First-principles data

- B substituting for Si at the metastable form of the coincidence interface of Si-terminated NiSi2(111) with O-terminated α-quartz SiO2(0001), areal solute density 1/0.88 nm⁻², commensurate 7:4 surface cells, θ = 19.1°, ε(SiO₂) = 2.4%, 2.4%: RPBE (remark: the same calculation in r2SCAN missed its lab check; an idealized interface, with no sites tried inside the SiO2; the partner has distorted; the clean interface may be only metastable; the fracture surfaces are metastable; the conductor would break within itself first; the bare oxygen-rich face may have a lower form) Rice-Wang ΔW_sep per solute, solute retained on the cleaved NiSi₂ surface (< 0 embrittling) -0.08 eV